Computed values

compound  case  method  remark  ⁷¹Ga quadrupole coupling C_Q (eQV_zz/h) [MHz]
amorphous InGaZnO4 of low density (5.53 g/cm³)  Ga atom (bonded to 4 O at 1.76 to 1.93 Å), defect-free, quenched sample 7  HSE06 on r2SCAN geometries  such values missed their lab check; a learned potential made the glass  -28.6
amorphous Ga2O3  Ga atom (bonded to 4 O at 1.81 to 1.90 Å) (the higher in coupling of 2 such), defect-free, quenched sample 1  LAK on r2SCAN geometries  such values missed their lab check; a learned potential made the glass  22.4